DFT results

cubic O6PbSnTi2 [Fm-3m, No. 225]
functional: SevenNet-0 (machine-learned potential)
B0: 171 GPa

B1 silicon carbide
functional: GFN1-xTB (tight binding)
B0: 239 GPa
observed: SiC (β (cubic), F-43m): bulk modulus 224 GPa

rhombohedral Bi [R-3m]
functional: PET-OMat-S (machine-learned potential)
B0: 28 GPa
observed: bulk modulus 31.5 GPa (300 K)

Ba2S3 [I41md]
functional: GGA-PBE
B0: 33 GPa

NbC [P63/mmc], on the lattice of NbN
functional: PET-OMAD-S (machine-learned potential)
B0: 377 GPa
observed: unstrained NbC (NaCl type, Fm-3m): bulk modulus 311 GPa

monoclinic NiSi4Ti2Zr [Pm, No. 6]
functional: PET-OMat-S (machine-learned potential)
B0: 117 GPa

Cd3Hg3S4Se2 [Cm]
functional: SevenNet-0 (machine-learned potential)
B0: 47 GPa

monoclinic GePdPtSi [Cc, No. 9]
functional: PET-OMAD-S (machine-learned potential)
B0: 159 GPa